DFT results

Crystal	Symmetry	Theory	Remark	Mixing energy relative to Hf3SSe5 and Hf3STe5 in the R3 structure [meV per atom]
Hf3STe4Se	P1	r²SCAN+D3(BJ)+SOC	doubtful: it includes the strain energy of another functional's geometry	4.496